| compound | case | theory | remark | E_vac − E_CBM [eV] |
|---|---|---|---|---|
| CrSBr | 2D form, +1.2% uniaxial strain in its plane, at right angles to a shortest lattice vector | GGA-PBE | - | 5.46 |
| WMoO₆ | 2D form | HSE | doubtful | 7.35 |
| ZrS₂ | 2D form | DFT-LDA | - | 5.54 |
| MgCdCl₄ | 2D form, -2% uniaxial strain in its plane, at right angles to a shortest lattice vector | HSE06@PBE | - | 3.05 |
| SnSe | 2D form | RPBE | - | 3.20 |
| SnPtS₄ | 2D form, on the lattice of SnPtSe4 | HSE | - | 4.67 |
| GeSe | sheet | r²SCAN | - | 3.35 |
| WTe2 | sheet | PBE0@PBE | - | 2.99 |
| MgPbO₂ | 2D form, +1.5% biaxial strain in its plane | PBE0@PBE | doubtful | 1.32 |
| WSSe | 2D form, +1.6% biaxial strain in its plane | HSE06@PBE | doubtful | 3.31 |
| CdBiSbTe₄ | 2D form, on the lattice of MnBiSbTe4 | HSE | - | 4.14 |
| GeSb2S4 | sheet | r²SCAN | doubtful | 4.85 |
| HfSe2 | sheet | r²SCAN | - | 4.94 |
| MoSe₂ | 2D form | r²SCAN | - | 4.04 |
| Bi₄S₃Se₃ | 2D form | DFT-LDA | - | 5.59 |
| MoS₂ | 2D form, +1% biaxial strain in its plane | rev-vdW-DF2 | - | 4.41 |
| SnBiGaSe₄ | 2D form | HSE03 | doubtful | 4.93 |
| SnPtSe₄ | 2D form | HSEsol | - | 4.56 |
| ZrAsBr | sheet, +1.2% uniaxial strain in its plane, at right angles to a shortest lattice vector | PW91 | doubtful | 3.59 |
| WSeTe | 2D form | HSEsol | doubtful | 3.19 |
| SnSSe | 2D form | HSE06@PBE | doubtful | 4.82 |
| Zr₂S₃Se | 2D form | HSE06@PBE | - | 4.78 |
| W₃S₄Se₂ | 2D form | revPBE | doubtful | 3.37 |
| CrMoO₆ | 2D form | r²SCAN | doubtful | 7.79 |